First-principles data

monoclinic FeReSi (space group Pm) by DFT (r2SCAN) (remark: the magnetic order is undecided) => largest atomic magnetic moment 2.65 Bohr magnetons, Js 0.30 T, abs(P(EF)) 27 %
DyMnAl (space group Imma) by DFT (r2SCAN) (remark: 4f moments left out) => largest atomic magnetic moment 3.77 Bohr magnetons, FM stabilisation energy against the most favourable competing order -62.4 meV per magnetic atom
ScTi2N2 (space group P-3m1) by r2SCAN+rVV10 => largest atomic magnetic moment 0.28 Bohr magnetons, Js 0.00 T, abs(P(EF)) 0.00 %, FM stabilisation energy against the most favourable competing order -7 meV per magnetic atom
Cu24Ti4OsMo3Se32 (space group I-42m) by DFT (r2SCAN) (remark: the magnetic order is undecided) => largest atomic magnetic moment 0.72 Bohr magnetons, Js 0.00 T, abs(P(EF)) 0.00 %, FM stabilisation energy against the most favourable competing order -2 meV per magnetic atom
monoclinic NiNa2SiO4 (space group Pc) by r2SCAN+U => largest atomic magnetic moment 1.66 Bohr magnetons, Js 0.00 T, FM stabilisation energy against the most favourable competing order -1 meV per magnetic atom
trigonal Ni4Li3Ge2 (space group P-3m1) by DFT (r2SCAN) (remark: the magnetic order is undecided) => largest atomic magnetic moment 0.16 Bohr magnetons, Js 0.05 T, abs(P(EF)) 14 %, FM stabilisation energy against the most favourable competing order 2 meV per magnetic atom
rhombohedral UKBr6 (space group R-3) by r2SCAN+rVV10 => largest atomic magnetic moment 1.20 Bohr magnetons, Js 0.00 T, FM stabilisation energy against the most favourable competing order -1 meV per magnetic atom
cubic SnTaTi2 (space group Fm-3m) by DFT (r2SCAN) => largest atomic magnetic moment 0.64 Bohr magnetons, Js 0.00 T, abs(P(EF)) 0.00 %, FM stabilisation energy against the most favourable competing order -7 meV per magnetic atom